Calculations on a Zn atom (bonded to 5 O; to 4 O without the defect; 3.81 Å from the defect) at interstitial H (charge -1; as H on metal; nearest metals Ga at 1.6 Å, Ga at 2.2 Å, In at 2.2 Å, Ga at 2.8 Å and Zn at 3.0 Å) in a-InGaZnO₄ (cooling rate 270 K/ps) with DFT (r2SCAN) (remark: not checked against measurements; a learned potential made the glass; usually not the lowest form at this charge; without the cell's charged background, about 0.2 eV higher per unit of positive charge; with the core hole its sign may differ) yield an initial-state contribution to the Zn 1s binding energy shift from the average over Zn atoms in the defect-free film of 0.14 eV and a change in the atom's initial-state Zn 1s binding energy on introducing the defect of -0.09 eV.